When Mn₅Os₂Ga (P4̄m2, tetragonal) is calculated with r²SCAN, the ΔHf is -0.2 eV per atom.